compound & space group & case & method & remark & result \\
\hline
the aqueous equilibrium [In(CH2N5)(CH3N5)(OH)(H2O)3]⁺ ⇌ [In(CH2N5)2(OH)(H2O)3] + H⁺ & - & ligand, in any protonation state: 5-aminotetrazolate & LC-ωPBE-D3(BJ)/SMD//B3LYP-D4 with no outer waters and a literature proton hydration energy & the same calculation in ωB97M-V/SMD missed its lab check; the method's mean absolute error on like measurements is 4.1 log units & pKa at 25 °C 7.0 \\
HfF4(-111) & - & ligand transfer F* + SiCl2(CH3)2 → Cl* + SiFCl(CH3)2, which hands Cl to a top Hf atom (originally bonded to 6 F), cell area 1.78 nm² & HSE06-D3(BJ)//r2SCAN+rVV10 & r2SCAN+rVV10 missed its lab check on barriers & activation barrier (from the adsorbed state) 0.54 eV; transition-state energy (relative to the separated reactants) -0.05 eV; reverse barrier (from the adsorbed products) 0.44 eV \\
gaseous Mo(NtBu)2H2 & - & name: bis(tert-butylimido)dihydridomolybdenum & G0W0@ωB97X-D3(BJ)//ωB97X-D3(BJ) & not checked against measurements & binding energy of occupied level 13 (counted from the highest, with levels of like energy grouped) 15.5 eV; binding energy of occupied level 14 (counted from the highest, with levels of like energy grouped) 15.7 eV; binding energy of occupied level 15 (counted from the highest, with levels of like energy grouped) 17.8 eV; binding energy of occupied level 16 (counted from the highest, with levels of like energy grouped) 22.5 eV; binding energy of occupied level 17 (counted from the highest, with levels of like energy grouped) 22.9 eV; binding energy of occupied level 18 (counted from the highest, with levels of like energy grouped) 26.8 eV \\
the reaction H2* + Cl* → HCl* + H* on Al/Rh-terminated RhAl(110) precovered with 6.9 Cl per nm² & - & 1.01 nm² cell & harmonic transition-state theory on rev-vdW-DF2 & this method missed its lab check on clean surfaces' barriers & log10 of the forward rate constant in s⁻¹ (200 °C, per site at unit coverages) 2.9; log10 of the forward rate constant in s⁻¹ (300 °C, per site at unit coverages) 4.7; log10 of the forward rate constant in s⁻¹ (400 °C, per site at unit coverages) 5.9 \\
2H-WSe2 & P6_3/mmc, No. 194 & substitutional N on the Se site, net magnetization 1 μB (q = 0), 0 μB (q = -1) & DFT-r2SCAN & such barriers missed their lab check, and real ones can be far lower & Marcus capture barrier (hole capture at charge -1) 0.56 eV \\
monoclinic ZrO2 & P2_1/c, No. 14 & substitutional Mn on the Zr site, charge 0, spin 3/2, about C1 symmetry, nucleus: Zr with 7 O at 2.04 to 2.26 Å, 3.12 Å from the atom with the most spin & DD-PBE0 on HSE06 geometries & hardly checked against measurements for such a metal; the isotropic part is numerically unsure by about 3 MHz; the isotropic part lacks core polarization & isotropic ⁹¹Zr hyperfine coupling a -6.14 MHz \\
monoclinic Ga2O3 & - & substitutional vanadium on the Ga site, octahedral Ga site, +2 charge state, free-carrier scattering neglected, defect concentration 1×10²⁰ cm⁻³ & HSE06 (partly with r2SCAN force constants) + T-matrix and Boltzmann transport & the same calculation in r2SCAN missed its lab check on dopants that give free carriers; the defect's scattering is probably a little low; the change in the bonds probably reaches beyond the atoms calculated; the longest shear waves are probably too slow & mean phonon-defect scattering rate from the force-constant change alone (1 THz) 1.5 ns⁻¹ \\
Sc-substituted polar orthorhombic HfO2 with Sc on 12.5% of cation sites and 3.12% of the O sites vacant to compensate it & - & (111) epitaxial film, biaxial strain of 0%, alloy modelled by one Hf28Sc4O62 SQS, spatially uniform switching by oxygen transit through the metal planes, via Pbcm & r2SCAN+rVV10 & not checked against measurements & switching barrier 159.7 meV per formula unit; energy of the reversed state relative to the start, with the dopants left in place 7.0 meV per formula unit; spontaneous polarization (half the charge switched along c) 70.3 μC/cm²; spontaneous polarization (normal to the film) 40.9 μC/cm² \\
the aqueous cleavage of the Si-Ge bond of Si(GeH3)(OH)2-GeH3 (a cluster model of SiGe) by OH⁻ & - & 4 further explicit waters, etchant at 1 mol/L, associative path & ωB97M-V/C-PCM//B3LYP-D4 & this method missed its lab check & Gibbs energy of the reactant complex relative to the separated reactants (25 °C) -22.5 kJ/mol; Gibbs energy of the first transition state relative to the separated reactants (Si-O forms, 25 °C) 27.6 kJ/mol; Gibbs energy of the first intermediate relative to the separated reactants (adduct, 25 °C) -8.8 kJ/mol; Gibbs energy of the second intermediate relative to the separated reactants (with the bond broken and a new group on the center, 25 °C) -51.3 kJ/mol; Gibbs energy of the third transition state relative to the separated reactants (H transfer, 25 °C) -36.8 kJ/mol; Gibbs energy of the product complex relative to the separated reactants (25 °C) -114.0 kJ/mol \\
polar orthorhombic (Pca21) HfO2 with Se on 3.12% of the anion sites & - & stress-free, Hf32O62Se2 cell, lowest unconstrained path found for polarization reversal in 32 formula units & r2SCAN+rVV10 & not checked against measurements; the path passes a structure below both polar states & switching barrier 30.3 meV per formula unit \\
single B atom adsorbed on Pt(100) & - & - & r2SCAN+rVV10 & not checked against measurements & adsorption energy from the free atom (negative if bound) -8.224 eV \\
non-crystalline In–Ga–Zn oxide with [In]:[Ga]:[Zn] = 4:2:3 & - & O atom (bonded to 2 In, 1 Ga and 1 Zn; 3.54 Å from the defect) at interstitial H (charge +1; as a hydroxyl; nearest metals In at 2.6 Å, In at 2.7 Å, In at 2.8 Å, In at 2.9 Å and Ga at 3.1 Å) & DFT-r2SCAN & such values missed their lab check; a learned potential made the glass & quadrupole coupling C_Q of ¹⁷O -3.24 MHz; field-gradient asymmetry η 0.51 \\
single-layer AlInS2Se with the α-In2Se3 structure, layer sequence S–Al–Se–In–S from the bottom & - & vs. polar structure (tetrahedral metal below), AbCaB phase with octahedral metals and centred middle anion, lattice fixed to that of the polar structure & DFT (LDA) & not checked against measurements & energy relative to the polar form -33.93 meV per 5-atom cell \\
Si0.5Ge0.5(100) surface with OH bound to the Si atom and H to the Ge atom of each dimer, on alternating sides of the row & - & C atom (in CH3; bonded to 3 H, and to Si of the surface) of reacted AlMe3 (split into C2H7AlO (with OH from the slab, with no bond to the surface) and CH3 (on Si)), surface coverage 0.82 nm⁻² & r2SCAN ΔSCF on r2SCAN+rVV10 geometries & its lab check passed, but had no case like this; one random arrangement of the alloy; other products may be lower & core-level C 1s binding energy (from the vacuum level of the adsorbate-free surface, calibrated to one measured line) 288.54 eV \\
glassy InGaZnO4 & - & In atom (with a share of the trapped electrons; neighbours O at 2.16, 2.18, 2.43 and 2.59 Å; nearest metal Ga at 2.75 Å; 1.73 Å from the defect) at an O vacancy with one H 4.0 Å away (charge -1; as H on metal; the missing O was bonded to 1 In, 1 Ga and 1 Zn; the metals nearest to the vacant site are Ga at 1.4 Å, In at 1.7 Å, Zn at 2.2 Å, Zn at 3.3 Å and In at 3.5 Å) & HSE06 ΔSCF on r2SCAN geometries & not checked against measurements; a learned potential made the glass; metals trap two of the electrons, and in HSE06 such forms are almost never as stable as charge +1; without the cell's charged background, about 0.2 eV higher per unit of positive charge & core-level In 3d binding-energy shift (relative to its element's mean in the defect-free film) -0.14 eV \\
fluorinated rutile SnO2 (110) facet with 9.3 × 10¹⁴ F atoms/cm² & - & reaction Sn(C2H5)2* + F* + C2H6(g) → Sn(C2H5)3* + HF(g) at a top Sn atom (originally bonded to 5 O and 1 F), cell area 1.29 nm² & RPBE//r2SCAN+rVV10 & not checked against measurements; a state may be metastable; sensitive to the slab's thickness & reaction energy of the ligand's uptake 1.61 eV \\